europium telluride (EuTe) [I4/mmm, tetragonal], Yb_Eu, 25% Yb doping, -2% biaxial strain in the (001) plane by GGA-PBE -> lattice constant a 4.517 Å, lattice constant c 6.493 Å, mean distance from the doped site to its 6 nearest neighbours 3.196 Å, change in volume per atom -0.638 %
iron monoboride (FeB) [Pnma, orthorhombic], (001) facet, 7.9 Å slab by GGA-PBE -> magnetic moment 0.82 μB per atom